With PET-OMAD-S (machine-learned potential), we obtain for TiSi₅N₈ in F-43m, cubic a formation energy of -1.1 eV per atom.

Calculations on ordered AlP₀.₂₅As₀.₇₅ in I-42m, tetragonal with DFT-PBE yield a formation energy of -0.5 eV per atom.

With DFT-PBE, we obtain for GeSnO4 in P21 a formation energy of -1.5 eV per atom.

With DFT-PBE, we obtain for CdIn₂HfO₆ in P-6m2, hexagonal a formation energy of -1.8 eV per atom.